Calculated properties

o-hafnium dioxide (space group Pca2₁, #29), La(Hf)–F(O) complex by DFT-HSE06 → binding energy for F(O)¹⁺ + La(Hf)⁰ -> (F(O)–La(Hf))¹⁺ (positive means attraction) 0.23 eV, binding energy for F(O)¹⁺ + La(Hf)¹⁻ -> (F(O)–La(Hf))⁰ (positive means attraction) 0.37 eV, binding energy for F(O)¹⁻ + La(Hf)¹⁻ -> (F(O)–La(Hf))²⁻ (positive means attraction) 0.35 eV